Calculated properties

Ba5SrSi2O10 (#42); GW (G0W0 from r²SCAN); calculated bandgap: 5.79 eV
LiAlH4 (#14); HSE06; calculated bandgap: 4.70 eV
SbIBr2Cl8 (#2); HSE06; calculated bandgap: 2.61 eV
BiOBr (#62); HSE06; calculated bandgap: 3.62 eV [measured: BiOBr (P4/nmm): band gap = 2.75 eV]
LiTaN2 (#166); r²SCAN+rVV10; calculated bandgap: 1.46 eV
K2Na2ZnAs2 (#166); HSE06; calculated bandgap: 1.26 eV
Ca4FeO5 (#139); r²SCAN+U; calculated bandgap: 2.54 eV
RbBaSb (F-43m); HSE06; calculated bandgap: 1.64 eV
HoInS3 (R32); HSE06 (remark: 4f levels left out); calculated bandgap: 2.25 eV
LuMg2TaN4 (#15); G0W0 with spin-orbit coupling; calculated bandgap: 2.35 eV
cubic perovskite LiBaF3; HSE06; calculated bandgap: 8.75 eV [measured: band gap = 9.8 eV]
ThP2O7 (R-3m); HSE06; calculated bandgap: 7.05 eV
RbCuFeF7 (#5); r²SCAN+U; calculated bandgap: 1.59 eV
KCu2TaSe4 (Ama2); r²SCAN+rVV10; calculated bandgap: 1.83 eV
PbNi(SeO3)2 (#36); PBE; calculated bandgap: 1.51 eV
Tb2Cl5F (#6); vdW-DF-cx (remark: 4f levels left out); calculated bandgap: 3.96 eV